According to DFT (r2SCAN), Mg2AgGaAl (P21/m) has a formation energy of -0.12 eV/atom.